compound & system & functional & remark & net growth per cycle of aluminum at a deposition temperature of 400 °C [atoms/nm²] & net growth per cycle of nickel at a deposition temperature of 400 °C [atoms/nm²] \\
\hline
NiAl grown by thermal ALD on Al-terminated NiAl(100) with the pulse sequence Ni(iPr-amd)2 → Al(CH3)3 → H2 & doses: 10 Pa for 2 s then 100 Pa for 10 s then 100 Pa for 10 s, with 5 s purges, iPr-amd: N,N'-diisopropylacetamidinate & a mean-field microkinetic model on optB88-vdW//rev-vdW-DF2 (worse than guessing on published processes) & this model missed its lab check; the model has no sink for the precursor's carbon, so any that stays limits growth; the cycles deposit an excess of the co-reactant's metal, with solid AlN favoured; the co-reactant alone keeps depositing its own metal & 2.6 & 0.00 \\